DFT results

ωB97M-V//ωB97X-D3(BJ) gives the reactant complex (RC) for the insertion reaction WBr5 + SiCl2 → W(SiBrCl2)Br4 in the gas phase (doublet state) (remark: not checked against measurements; strong spin-orbit coupling is left out) an enthalpy at 298 K relative to the separated reactants of -50.0 kJ/mol.

PBE0-D3(BJ)//ωB97X-D3(BJ) gives the product complex of the gas-phase silylation Rh(EtCp)(cod) + SiH4 → Rh(SiH3)(cod) + EtCpH (singlet; EtCpH: 1-ethylcyclopentadiene, cod: 1,5-cyclooctadiene) (remark: not checked against measurements) an enthalpy at 298 K relative to the separated reactants of 23.9 kJ/mol.